First-principles data

With r2SCAN ΔSCF on r2SCAN+rVV10 geometries, we obtain for a C atom (in a molecule with no bond to the surface; bonded to N and 2 C; C-N 1.37 Å, C-C 1.40 to 1.41 Å) of intact adsorbed benzotriazole on amorphous SiO2 with a surface OH density of 4.1 nm⁻² (at a coverage of 0.69/nm²) (remark: its lab check passed, but had no case like this; one small patch, and a learned potential made the glass; the surface is metastable, as it has a lower form) a C 1s BE (vs. E_vac of the adsorbate-free surface, one-point calibration to experiment) of 291.14 eV. Calculations on Sc_Zn in ZnInGaO4 [R3m] with r2SCAN yield a scandium Bader net charge at a total defect charge of +1 of 2.06 e. Calculations on fluorine interstitial (F_i) in a-In-Ga-Zn-O with In:Ga:Zn = 1:3:2 (site occupied as fluoride at defect charge -1, F bound 1.93 Å from Ga and 2.34 Å from Zn, electron chemical potential at the CBM, ½F2 reference state) with HSE06 (relaxed in HSE06) (remark: a learned potential made the glass; not checked against measurements; one site in one model) yield an E_f (q = -1) of -3.60 eV. With RPBE//rev-vdW-DF2, we obtain for Pt(CH2CHCH2)(ads) on PtSi(011) (b < a < c setting) with outermost Si layer (remark: the same calculation in rev-vdW-DF2 missed its lab check) a formation energy referenced to solid Pt and gas-phase CH4 and H2 of 2.69 eV. With PBEsol on r2SCAN geometries, we obtain for the IDB* inversion domain boundary on (10-10) in AlN [P63mc] (p = 2×10²⁰ cm⁻³) (remark: not checked against measurements) a planar fault energy of 249 mJ/m². Calculations on a neutral K atom interacting with a neutral Tl atom in vacuum (lowest-energy spin-unrestricted solution found) with scalar-relativistic r2SCAN yield a N↑ − N↓ at 2.2 Å separation of 2, a N↑ − N↓ at 2.4 Å separation of 2, a N↑ − N↓ at 2.6 Å separation of 2, a N↑ − N↓ at 2.8 Å separation of 2 and a N↑ − N↓ at 3 Å separation of 2. Calculations on CH3CC(O)CHC adsorbed on Ru(0001) with rev-vdW-DF2 yield a net adsorbate charge (Bader partitioning of the electron density) of -0.94 e, a ΔΦ upon adsorption (1 adsorbate per 1.02 nm²) of 0.16 eV and a harmonic ν_max of the adsorbate of 3068 cm-1. With rev-vdW-DF2, we obtain for the reaction Cu(dmap)2* → Cu(CH3N(CH3)CH2CH(CH2)O)(dmap)* + H* on Al-terminated θ-CuAl2(001) precovered with 21.9 Cu per nm² (1.83 nm² cell, dmap: 1-dimethylamino-2-propoxide) (remark: this method missed its lab check on clean surfaces' barriers; the surface itself rearranges; a bond is so stretched that an adsorbate may be little more than its pieces; the layer has a lower arrangement that the search missed; the barrier may be far too high, as the path may not begin at the reactant's lowest pose; the layer rearranges into a lower form than its reference; the layer is metastable) a barrier height from the adsorbed reactant to the transition state of 1.94 eV. With B2GP-PLYP-D3(BJ)//ωB97X-D3(BJ), we obtain for the gas-phase dissociative electron attachment e⁻ + MoCp2(OH) → MoCp2 + OH⁻ (remark: not checked against measurements) a thermochemical threshold at 0 K of 1.49 eV. With r2SCAN, we obtain for a freestanding 1.13-nm-thick (112)-oriented thin film of NbAs [I41md] (asymmetric slab of 10 atomic layers, Nb-terminated top surface) (remark: magnetic here, unlike the bulk, perhaps spuriously; functionals differ widely on its moments) a largest local magnetic moment on any atom of 0.90 μ_B, an algebraically smallest magnetic moment on any atom (largest moment defined as positive) of -0.03 μ_B and a net magnetic moment per 20-atom cell (sum of atomic moments) of 3.16 μ_B. Calculations on C_Si–V_Si in 4H-SiC [P63mc] (4H polytype, charge -3, spin 1/2, on the hexagonal site of Si and the quasi-cubic site of Si, about Cs symmetry, nucleus: C with 1 C at 1.57 Å and 2 Si at 1.88 Å, with the most spin) with r2SCAN on HSE06 geometries (remark: in a test radical the isotropic part was over 25% off the all-electron value) yield an isotropic HFCC for ¹³C of 177 MHz and a dipolar ¹³C hyperfine coupling constant T (A∥ = a_iso + 2T) of 67.8 MHz. Calculations on CH3NC(CH3)NC(a) → CH3CNCH3(a) + CN(a), NiAl(110), Al/Ni termination with rev-vdW-DF2 yield a breaking N-C bond distance at the TS of 1.85 Å, an absolute value of the transition-state imaginary frequency, frozen slab of 293 cm-1, a Bader charge on the adsorbate in the transition state (net) of -2.04 e and a ΔE_ZPE‡ for the forward reaction of -0.07 eV. With harmonic transition-state theory on RPBE//rev-vdW-DF2, we obtain for the reaction MoOF3* → MoOF2* + F* on Mo(111) (remark: no saddle was found on the path) a log10 kb (s⁻¹ per site, unit coverages) at 300 °C of 6.1. Calculations on gaseous In(O2CH)3 (name: tris(formato)indium) with ωB97M-V//ωB97X-D3(BJ) yield an In 5s character of the excess-electron orbital in the relaxed anion of 43 %, an O 2p character of the excess-electron orbital in the relaxed anion of 26 %, an In 5p character of the excess-electron orbital in the relaxed anion of 21 %, an added-electron orbital character not attributable to occupied free-atom shells (geometry-optimized anion) of 5 % and a √⟨r²⟩ of the excess-electron orbital at the anion's equilibrium structure of 2.0 Å. Calculations on interstitial H next to interstitial O in beta-Si3N4 [P63/m] (net spin 0 μB at charge +1 and 1 μB at charge 0) with r2SCAN (remark: one charge is never the lowest (negative U); from an extrapolated curve; such values missed their lab check) yield a structural relaxation energy of the q = +1 state from the atomic positions of the q = 0 state of 4.65 eV and a S (q = +1, from the q = 0 geometry) of 52. Calculations on a Ga atom (neighbours O at 1.81, 1.81 and 1.92 Å; nearest metal Zn at 2.55 Å; 3.02 Å from the defect) with the most spin in its sphere at an O vacancy holding one H (charge 0; as H on metal; the missing O was bonded to 2 Ga and 1 Zn; nearest metals Zn at 1.6 Å, Ga at 1.8 Å, Zn at 3.0 Å, Ga at 3.0 Å and Zn at 3.4 Å) in amorphous oxide of Ga and Zn in the atomic ratio 1:2 with r2SCAN (remark: not checked against measurements; a learned potential made the glass; this method's Ga and In couplings were 30 to 70% too small in two measured radicals; the isotropic part lacks core polarization; this form is never the stable one in HSE06) yield a ⁶⁹Ga isotropic hyperfine coupling constant of 1049 MHz, a principal value of A(⁶⁹Ga) with the smallest magnitude of 977 MHz, an intermediate-magnitude principal value of the ⁶⁹Ga hyperfine tensor of 986 MHz and a ⁶⁹Ga hyperfine coupling Azz (largest-magnitude principal value) of 1184 MHz. With ωB97X-D3(BJ), we obtain for gaseous NHCl⁻ (singlet, anion of: chlorohydridonitrogen) an ω_harm (mode 1 of 3, numbered by increasing wavenumber) of 567 cm-1, an ω_harm (mode 2 of 3, numbered by increasing wavenumber) of 1264 cm-1 and an ω_harm (mode 3 of 3, numbered by increasing wavenumber) of 3379 cm-1. With B3LYP-D4/C-PCM, we obtain for the seventh intermediate in the aqueous cleavage of the Si-N bond of Si(NHSiH3)2F-NHSiH3 (a cluster model of silicon nitride) by water (helped by H3PO4) (3 further explicit waters, etchant at 1 mol/L, associative path; at this point: adduct) a d(Si–N) for the bond to the leaving group of 2.014 Å, a Si–O distance to the incoming group of 1.683 Å and an angle θ between the newly formed bond and the bond to the leaving group (LG) of 85 °. Calculations on Ni_Ti in Ti5Si3 [P63/mcm] (most stable of the symmetry-inequivalent sites) with RPBE on r2SCAN geometries (remark: not checked against measurements; a lower electronic state may exist) yield a Ni impurity formation energy, referenced to bulk Ni and bulk Ti of 0.87 eV. With scalar-relativistic r2SCAN, we obtain for a neutral Tc atom interacting with a neutral Pt atom in vacuum (putative electronic ground state) an ε_HOMO(R = 0.9 Å) of -4.74 eV, an ε_HOMO(R = 1 Å) of -3.96 eV, an ε_HOMO(R = 1.1 Å) of -4.12 eV, an ε_HOMO(R = 1.2 Å) of -3.37 eV, an ε_HOMO(R = 1.3 Å) of -3.56 eV and an ε_HOMO(R = 1.4 Å) of -3.63 eV. Calculations on a free-standing ZrO2 slab (parent phase: polar orthorhombic Pca21, orientation: (100), cation layers: 6) (peroxide-type oxygen adsorption on both sides, 1 O per side per 26 Å² cell, polar c-axis) with r2SCAN+rVV10 (remark: not checked against measurements; only metastable; rough) yield a triplet energy relative to the singlet of 4.1 eV. Calculations on a surface F atom (bonded to 2 Hf; 0.4 Å below the adsorbate-free surface's top heavy atom; one of 2 alike) beside intact adsorbed SiMe3Cl on F-terminated m-HfO2(-111) (18.3 F nm⁻²) (at a coverage of 0.76/nm²) with PBEsol ΔSCF on r2SCAN+rVV10 geometries (remark: its lab check passed, but had no case like this; the surface is metastable, as it has a lower form; a bond of the surface opens) yield a F 1s BE (vs. E_vac of the adsorbate-free surface, one-point calibration to experiment) of 692.03 eV. Calculations on an O atom (neighbours Zn at 2.01 Å (which has 4 O), Zn at 2.08 Å (5 O), Zn at 2.11 Å (4 O), In at 2.23 Å (6 O)) in a-InGaZnO (In:Ga:Zn = 1:3:6) (sample 2, generated by quenching, no defect introduced, smeared by 1 eV, energy axis anchored to the peak position measured for ZnO) with r2SCAN with half a core hole (remark: not checked against measurements; a learned potential made the glass) yield an absolute height of the 1st of 2 peaks in the oxygen K-edge absorption spectrum of 1.17 Mb and an O K-edge XANES peak height (absolute cross section, 2nd of 2 peaks) of 0.94 Mb. With PBE0-D3(BJ)/SMD//B3LYP-D4, we obtain for the rupture of the Hf–N bond of Hf(OH)3-NHHf(OH)3 (a molecular model of the oxidised surface of hafnium nitride) by the HF2⁻ anion in water (with 3 extra explicit water molecules and 1 M etchant, route where the new group first attaches to the metal) (remark: this method missed its lab check; the metal has fewer neighbors than in many solids, so may react far more easily than its film; the metal may hold too few waters; ωB97M-V's barriers on metals are below measured ones; forms with a further bridge, which can be much lower, were left out) a largest free energy barrier at 25 °C measured from the reactants or any preceding on- or off-pathway minimum of 87.7 kJ mol⁻¹ and a lg(k/s⁻¹) per bond from Eyring theory at 25 °C and c(etchant) = 1 mol/L of -2.6. With ωB97M-V/SMD//B3LYP-D4, we obtain for the first transition state in the aqueous oxidation of the Ge-Si bond of Ge(SiH3)2(OH)-SiH3 (a cluster model of SiGe) by H2O2 (3 further explicit waters, etchant at 1 mol/L, multistep oxidation; at this point: Si-O forms and 2 H transfers) a Ge(central)–Si(leaving) Wiberg index of 0.91, an IAO-derived charge of the germanium center of 0.23 e and a charge of the departing Si atom in the intrinsic atomic orbital basis of 0.58 e. With a mean-field microkinetic model on optB88-vdW//rev-vdW-DF2 (worse than guessing on published processes), we obtain for thermal ALD of TiSi2 on Si-terminated C49-TiSi2(021) (axes a < c < b) from TiBr4, then Si2H6 (doses: 10 Pa for 2 s then 100 Pa for 10 s, with 5 s purges) (remark: this model missed its lab check; some by-products' volatility is assumed; no growth of TiSi2; that may be false, as this functional puts deposition too far uphill) a net Si deposition per ALD cycle at 200 °C of 0.045 atoms/nm² and a net Ti deposition per ALD cycle at 200 °C of 0.022 atoms/nm². With rev-vdW-DF2, we obtain for O on B's site beside an adatom of H in free-standing monolayer h-BN (remark: the same atoms are lower as another defect; depends on the cell's size; a lower bound, as the guest's own compounds aren't counted; not checked against measurements) an E_form (neutral), B-rich, O from O2(g) and H from H2(g) of 5.03 eV and an E_form (neutral), N-rich, O from O2(g) and H from H2(g) of 2.48 eV. With ωB97X-D3(BJ), we obtain for the gas-phase reaction Ni(dmap)2 + H → Ni(CH3N(CH3)CH2CH(CH2)O)(dmap) + H2 (dmap: 1-dimethylamino-2-propoxide) a d(C-H) for the reacting bond of reactant 1 of 1.10 Å, a Mayer bond index for the C-H bond that reacts in the first reactant of 0.96, a net charge on the Ni atom in reactant 1 by Hirshfeld partitioning of 0.17 e and a first-reactant Hirshfeld net charge on the reacting C of -0.13 e. With r2SCAN on r2SCAN+rVV10 geometries, we obtain for an F atom (bonded to W; one of 3 alike) of intact adsorbed WF6 on amorphous Al2O3 with 7.2 F per nm² (coverage 0.90 per nm²) (remark: one small patch, and a learned potential made the glass; the surface is metastable, as it has a lower form; a bond of the surface opens; less sure, as electrons probably drifted into a level that the hole pulls down) a Bader atomic charge q(F) in the core-hole final state, hole charge counted of 0.07 e and a Bader electron gain ΔN of the adsorbate in response to core ionization (overestimates the transferred charge) of 0.23. With harmonic transition-state theory on rev-vdW-DF2, we obtain for Hf(NH3)Br4* dissociation to Hf(NH3)Br3* + Br* on the HfN(100) surface exposing both Hf and N (remark: this method missed its lab check on barriers; the program warned about an electronic state) a base-10 logarithm of the forward reaction rate constant in s⁻¹ at 200 °C of 4.9, a base-10 logarithm of the forward reaction rate constant in s⁻¹ at 300 °C of 6.3, a base-10 logarithm of the forward reaction rate constant in s⁻¹ at 400 °C of 7.3 and a log10 kb (s⁻¹ per site, unit coverages) at 300 °C of 10.7. With RPBE//r2SCAN+rVV10, we obtain for the reaction O-H* + TiCl4 → O-TiCl3* + HCl on TiN(111), with a full layer of O in the places of the next N, and H on one O in three (0.93 nm² cell) (remark: not checked against measurements; a structure isn't fully relaxed) a reaction energy with the products still adsorbed, referenced to the separated reactants of 0.61 eV, an energy of the separated products relative to the separated reactants of 0.46 eV and a desorption energy E_des of the gas-phase product of -0.15 eV. Calculations on the IrO2(110)-supported Ru_5 cluster (bare support) (lowest-lying isomer found, unreacted with the support) with RPBE (remark: the same calculation in r2SCAN+rVV10 missed its lab check; may include a change of the surface itself; the thin slab distorts) yield an energy per atom to break the cluster up completely into isolated adatoms on the surface of 1.31 eV, a binding energy of one atom to the rest of the adsorbed cluster, relative to an isolated adatom (positive if bound) of 1.60 eV, a ΔE per atom relative to bulk metal of 1.27 eV, an E_bind per atom, free-atom reference (positive = stable) of 4.70 eV and a splitting energy into 3-atom + 2-atom adsorbed clusters of 2.13 eV.